DFT results

At the DFT (r2SCAN) level, BaRu2AsP [I4mm] shows a density of states within about 0.4 eV of the Fermi level of 0.349 states/eV per atom.

At the DFT (r2SCAN) level, VCo3Ni3 [P6_3/m] (remark: doubtful) shows a density of states within about 0.4 eV of the Fermi level of 0.742 states/eV per atom, a spin polarisation near the Fermi level of -28.38 % and a largest spin moment on one atom of 1.870 μB.